First-principles data

Compound & Space group & Case & Method & Result \\
\hline
K$_{4}$WO$_{5}$ & I4 & ε$_{biax}$ = +2% in the (110) plane & HSE06+BSE & binding energy of the lowest Q = 0 exciton 1.761 eV; lowest optically allowed excitonic transition energy 3.490 eV; BSE refractive index at 589 nm 1.828 \\
Ti$_{2}$Ta$_{2}$CoAl$_{7}$ & Imm2 & under biaxial strain of -1.5% in the (001) plane, other dimensions fixed & DFT (PBEsol) & magnetic moment per atom 0.03 μB per atom \\
Sn$_{2}$In$_{2}$Te$_{5}$ & P$\bar{3}$m1 & - & vdW-DF2 & E$_{f}$ -0.30 eV atom⁻¹ \\
Ba2IrPtS6 & Fm-3m & - & hybrid DFT (HSE06) & computed energy gap 0.00 eV \\
C$_{2}$H$_{2}$N$_{2}$S & Pnma & - & HSE06+D3(BJ) & average electron effective mass 1.69 mₑ \\
InAl$_{2}$N$_{2}$As & P3m1 & using the GaAl$_{2}$N$_{2}$As cell parameters & vdW-DF2 & Im(ñ) at 589 nm 2.064; n(193 nm) 1.568; Im(ñ) at 193 nm 1.695 \\
Cu5AuAg2In6Sn2 & Fmm2 & -1.2% biaxial strain in the (010) plane & DFT (r2SCAN) & longest Ag bond length in the first coordination shell 3.032 angstrom; (010) out-of-plane strain 1.314 % \\
BeHg$_{2}$Zn$_{2}$Se$_{5}$ & R3m & - & DFT (r2SCAN) & volume per atom 24.1 Å³/atom \\
γ-MoNi$_{3}$ & - & under biaxial strain of +2.4% in the (010) plane, other dimensions fixed & DFT (PBEsol) & electronic density of states near the Fermi level (within about 0.2 eV) 0.760 states/eV per atom; elastic strain energy 22.34 meV atom⁻¹; direction-averaged in-plane stress σ$_{ip}$ (positive for tension) 12.65 GPa \\
MgCd$_{6}$ZnS$_{8}$ & P$\bar{4}$2m & at a pressure of 4 GPa & hybrid DFT (HSE06) & relative change in volume ΔV/V$_{0}$ -5.575 % \\
MgPtF6 & P-31c & - & hybrid DFT (HSE06) & computed minimum direct band gap 4.618 eV \\
InGaBi$_{2}$ & I$\bar{4}$2d & ε$_{biax}$ = +3.6% in the (001) plane & DFT (r2SCAN) & (001) out-of-plane strain -4.010 % \\